Computed values

With ωB97X-D3(BJ), we obtain for gaseous AsCl2(NCO) (name: dichloro(isocyanato)arsine) a centre-to-ligand As–Cl distance of 2.169 Å, an As-N internuclear distance of 1.828 Å, a Cl–As–Cl angle of 98 ° and a Cl–As–N valence angle of 99 °.
With ωB97X-D3(BJ), we obtain for gaseous AsCl2(NHMe)⁺ (doublet, cation of: dichloro(methylamino)arsine) (remark: the ion is at best metastable) a centre-to-ligand As–Cl distance of 2.120 Å, an As-N internuclear distance of 1.943 Å, a Cl–As–Cl angle of 102 °, a smallest ∠(Cl–As–N) of 93 ° and a largest Cl–As–N bond angle of 95 °.